SrMg2Bi2 [P-3m1, trigonal], (10-11) face, top layer Mg, then Bi, from the bulk band edges
functional: r²SCAN+rVV10
ionization energy: 3.81 eV

NaMoSbO5 [P2_1/c, monoclinic], (110) face, top layer O, then O, O, Mo and MoSbO, from the bulk band edges
functional: HSE06
ionization energy: 8.39 eV

beta-AgCuPO4, (102) face, top layer AgO, then half a layer of O, half a layer of O, P, Cu, PO and 2 O, from the bulk band edges
functional: r2SCAN
ionization energy: 6.96 eV

rock-salt RbF [Fm-3m, cubic], (100) face, top layer RbF, then RbF, from the bulk band edges
functional: HSE06
ionization energy: 7.20 eV

Ga3AlSb4 [P-43m], (210) surface, ending in Al (out of GaAl) over half a plane of Sb, half a plane of Ga and 2 Sb, from the bulk band edges
functional: HSE06
ionization energy: 4.71 eV

PdSi3P4 [I-42m], (110) surface, ending in PdSiP2 over Si2P2, from the bulk band edges
functional: HSE06
ionization energy: 5.89 eV

TlPrMo2O8 [P4/nnc, tetragonal], (112) face, top layer O, then O and O, from the bulk band edges
functional: HSE06
remark: 4f levels left out
ionization energy: 7.66 eV

Cu2InGaTe2Se2 [C2, monoclinic], (20-1) face, top layer CuInSe2, then Te, from the bulk band edges
functional: r²SCAN+rVV10
ionization energy: 4.87 eV

Ag2InGaS4 [I-4], (101) surface, ending in Ag over S, from the bulk band edges
functional: r2SCAN
ionization energy: 5.85 eV

monoclinic MnSO3·3H2O, (10-1) face, top layer H (out of OH), then OH, OH, S, O (out of OH), H, O, Mn, OH2, O, O, OH2, Mn, O, H, OH, S, OH, OH, OH, OH, S, OH and H, from the bulk band edges
functional: HSE06
ionization energy: 6.80 eV

AsSe2 [C2, monoclinic], (001) face, top layer Se, then AsSe, from the bulk band edges
functional: HSE06
ionization energy: 5.42 eV

Sm3MnAlS7 [P6_3, hexagonal], (11-20) face, top layer Sm, then SmS2, from the bulk band edges
functional: r2SCAN
remark: 4f levels left out
ionization energy: 4.02 eV

RhSiTe [P2_1/c, monoclinic], (001) face, top layer Te, then Si, from the bulk band edges
functional: HSE06
ionization energy: 5.30 eV

Na2LiGaAs2 [Cmce, orthorhombic], (130) face, top layer Na, then As, Na, LiGa, As, Na and As, from the bulk band edges
functional: HSE06
ionization energy: 3.36 eV

AgBSe2 [I-42d, tetragonal], (102) face, top layer Se, then Ag2B2Se2, from the bulk band edges
functional: HSE06
ionization energy: 5.79 eV

MgVN2 [P2/c, monoclinic], (10-1) face, top layer MgVN2, then MgVN2, from the bulk band edges
functional: HSE06
ionization energy: 4.18 eV

ZnSO4 [Cmcm], (110) surface, ending in O over S and 2 O, from the bulk band edges
functional: HSE06
ionization energy: 11.19 eV

Ba2SrO3 [P-3m1, trigonal], (10-12) face, top layer Ba2SrO3, then Ba2SrO3, from the bulk band edges
functional: HSE06
ionization energy: 4.20 eV

Ba5Nb2O10 [Cmc21], (110) surface, ending in half a plane of Ba4O2 over O, from the bulk band edges
functional: HSE06
ionization energy: 4.83 eV

SrZr(PO4)2 [P-1, triclinic], (010) face, top layer Sr, then O, from the bulk band edges
functional: HSE06
ionization energy: 6.24 eV

La2O2Te [I4/mmm, tetragonal], (103) face, top layer O, then La2Te, from the bulk band edges
functional: HSE06
ionization energy: 4.41 eV

Ca3Al2TiO8 [P2_1, monoclinic], (100) face, top layer half a layer of O, then 2 O, from the bulk band edges
functional: HSE06
ionization energy: 7.16 eV

Sr2Bi2O2Se3 [C2/m, monoclinic], (20-1) face, top layer Se, then Bi, from the bulk band edges
functional: HSE06
ionization energy: 5.07 eV

half-Heusler DyPtSb, (100) face, top layer DySb, then Pt, from the bulk band edges
functional: r2SCAN
remark: 4f levels left out
ionization energy: 3.48 eV